When laitakarite (Bi4Se2S) (at 4.5 GPa) is calculated with rVV10, the density of states within about 0.2 eV of the Fermi level is 0.112 states/eV per atom.
When RuGa2 (Fddd) (at 4.5 GPa) is calculated with r²SCAN, the lowest optical phonon at the zone centre (negative if imaginary) is 85.11 cm⁻¹.